## amorphous Al₂O₃ film with TaN(001) top and bottom electrodes, interface-1
r²SCAN results
remark: one small model of the interface
metal gate/oxide interface bond density for N-Al bonds: 4.8 per nm²
mean N-Al bond length across the electrode/oxide interface: 1.94 angstrom
metal gate/oxide interface bond density for Ta-O bonds: 9.6 per nm²
mean Ta-O bond length across the electrode/oxide interface: 2.18 angstrom